{"formula": "GeSi2", "sg": "C2/c", "xc": "BLYP", "calculated smallest valence-to-conduction band gap at the same k-point [eV]": 0.568}
{"formula": "Ga4Se3S", "sg": "P3m1", "case": "Bi on the Se site (Bi_Se) (site 1 of 3), 1-in-12 doping, with +2% equibiaxial strain parallel to (0001)", "xc": "r2SCAN+D3(BJ)", "remark": "doubtful: the k-mesh, or the interpolation on it, may be too coarse", "calculated largest energy gap near the Fermi level [eV]": 0.890}